Simulation summary

Ag3NO3Se (R3c) | DFT (PBEsol) | θ$_{D}$ from elastic constants 164.0 K
NaGaS$_{2}$ (I-42d) | DFT (PBEsol) | θ$_{D}$ from elastic constants 232.7 K